Simulation summary

aluminum nitride, defect pair of Be on the Al site and S on the N site, +1 charge state, S = 1/2, symmetry close to Cs by PBEsol on HSE06 geometries -> total spin population on the Al atoms 0.03 electrons, total spin population on the Be atoms 0.01 electrons, total spin population on the N atoms 0.92 electrons, total spin population on the S atoms 0.04 electrons
α-aluminum oxide, defect pair of Cl on the O site and Ge on the Al site, q = -1, S = 1/2, approximately C1 symmetry by DD-PBE0 on HSE06 geometries -> total spin population on the Al atoms 0.09 electrons, total spin population on the Cl atoms 0.06 electrons, total spin population on the Ge atoms 0.55 electrons, total spin population on the O atoms 0.31 electrons